{"formula": "TaTiSi", "sg": "P-62m", "xc": "GGA-PBEsol", "ΔHf [eV per atom]": -0.67}
{"formula": "trigonal In4Ga2N5As", "sg": "P3m1", "xc": "PET-OMat-S (machine-learned potential)", "GH [GPa]": 37.88, "Young's modulus (Voigt–Reuss–Hill average) [GPa]": 101.2, "C11 [GPa]": 153.7, "C12 [GPa]": 58.70, "C13 [GPa]": 83.77, "C33 [GPa]": 168.4}
{"formula": "trigonal Au2Ga2Sn", "sg": "P-3m1", "xc": "r²SCAN", "ΔHf [eV per atom]": -0.13}
{"formula": "rhombohedral ZnIn4P4S", "sg": "R3m", "xc": "vdW-DF-C09", "remark": "doubtful: it includes the strain energy of another functional's geometry", "ΔHf [eV per atom]": -0.28}
{"formula": "monoclinic AgGaP2Se4S2", "sg": "C2", "xc": "rVV10", "compression modulus [GPa]": 30}
{"formula": "trigonal BaSrPd2As2", "sg": "P-3m1", "xc": "MACE-MPA-0 (machine-learned potential)", "lowest zone-center optical phonon frequency (negative if imaginary) [cm^-1]": 60.24}
{"formula": "trigonal Pt3SSe2Te3", "sg": "P3m1", "case": "uniaxially strained by +3% along [1-100]", "xc": "HSE06+D3(BJ)", "remark": "doubtful", "DOS within ~0.2 eV of EF [states/eV per atom]": 0.247}
{"formula": "tetragonal LuScSi", "sg": "I4/mmm", "xc": "HSE", "remark": "doubtful: it includes the strain energy of another functional's geometry", "ΔHf [eV per atom]": -0.70}